First-principles data

formula	symmetry	theory	states at Fermi level [per eV per atom]
In5Sn3	Cmcm	r2SCAN	0.29
SnRh4B2	I4/mcm, tetragonal	r2SCAN	0.393
Al4Ir3Rh	P4/mmm, tetragonal	r2SCAN	0.25
MoGeSi	P4/nmm, tetragonal	r2SCAN	0.11
Li5Si	P6/mmm, hexagonal	r2SCAN	0.409
LaCdSn2	P4/mmm	r2SCAN	0.53
HfTi4Ta	P6/mmm	r2SCAN	0.91
RuLu2CF2	Immm, orthorhombic	r²SCAN+rVV10	0.205
WN2H	R3m, rhombohedral	r2SCAN	0.42
Al3HfMg4B4	P3m1, trigonal	r2SCAN	0.284
A15 niobium stannide	Pm-3n, cubic	r2SCAN	1.45